Computed values

When SiH2(OH)-GeH3 Si-Ge bond oxidation by peracetic acid (PAA) with HF in water, cluster model of SiGe (3 further explicit waters, etchant at 1 mol/L, its parts already together, an alternative to the lowest path found, multistep oxidation) is calculated with ωB97M-V/SMD//B3LYP-D4 (remark: this method missed its lab check; ωB97M-V's barriers for Ge and SiGe are far above those from measured etch rates), the Gibbs energy barrier at 25 °C (largest rise from the reactants or any minimum reached first) is 94.5 kJ/mol.